Simulation summary

MgZrO$_{3}$ (Amm2); DFT (PBEsol); onset of strong absorption (10 per μm): 4.492 eV; reflectance at 589 nm: 12.37 %; refractive index at 589 nm: 2.085; extinction coefficient at 589 nm: 0.000; refractive index at 193 nm: 2.164; extinction coefficient at 193 nm: 1.068
SrMoO$_{3}$ (Imma); PET-OMAD-S (machine-learned potential); volume: 12.4 Å³/atom
CaAuMg$_{3}$ (I4mm); HSE12+SOC; volume: 25.0 Å³/atom
ZrS$_{2}$I$_{2}$ (P-1), +1.5% equibiaxial strain in (001), other strain components zero; ωB97X; calculated band gap: 6.81 eV
Zr$_{4}$FeCu$_{3}$ (P4/mmm); r2SCAN meta-GGA; density of states within about 0.2 eV of the Fermi level: 0.698 states/eV per atom; spin polarisation near the Fermi level: -8.87 %; shear modulus (Hill average): 38.13 GPa; Young's modulus (Hill average): 103.7 GPa; elastic constant C11: 182.0 GPa; elastic constant C12: 89.23 GPa
Sn$_{7}$Pb$_{7}$Si$_{2}$ (P3m1); r2SCAN meta-GGA; energy of formation: 0.21 eV/atom
Ta$_{6}$NiAs$_{2}$ (P-62m); DFT (PBEsol); density of states within about 0.2 eV of the Fermi level: 0.789 states/eV per atom
CdIn$_{4}$Sb$_{4}$Se (R3m); DFT (PBEsol); calculated band gap: 0.00 eV